Calculated properties

* NbTiS4, sheet, on the lattice of NbWS4: GGA-PBE DOS within ~0.2 eV of EF 0.490 states/eV per atom, spin polarization near the Fermi level 41.30 %, maximum site-projected spin moment 0.298 Bohr magnetons
* CdZnS2 (Cm), uniaxial strain ∥ [001]: -0.5%: GGA-PBEsol maximum first-shell bond length around sulfur 2.513 Å, avg. transverse strain εT 0.174 %
* FeIr3Ni3Ge (P4mm): GGA-PBEsol (remark: not the ground state) ρ 14.80 g/cm³, avg. NN distance rNN 2.527 Å, cell parameter a 3.742 Å, length of lattice vector c 7.060 Å, ⟨d⟩ from the Ir site to its 12 NNs 2.626 Å
* HfTa (C2/m): GGA-PBEsol DOS within ~0.2 eV of EF 1.309 states/eV per atom
* CdI2-type FeBr2, uniaxial strain ∥ [11-20]: +1%: r²SCAN DOS within ~0.2 eV of EF 0.815 states/eV per atom, mean Fermi speed 1.504 10⁵ m/s, spin polarization near the Fermi level -100 %, maximum site-projected spin moment 3.488 Bohr magnetons; vs measured: unstrained FeBr2 (P-3m1): ordered moment = 4.2 μB (for Fe, 4.2 K)
* LiCu3Si2 (P-3m1): GGA-PBE ΔEf 0.14 eV/atom
* TaWS2Se2 (P3m1), +2.4% equibiaxial strain in (0001): r²SCAN+D3(BJ) out-of-plane strain normal to (0001) -0.696 %
* Sn3CuO4 (P4mm): DFT-LDA magnetization M 0.00 μB/atom